Calculated properties

With PBE, we obtain for Hf2TiRuN4 (Pmmm, orthorhombic) (external pressure of 6 GPa) a longest distance from Hf to its first shell of neighbours of 2.216 Å and a change in volume of -2.096 %.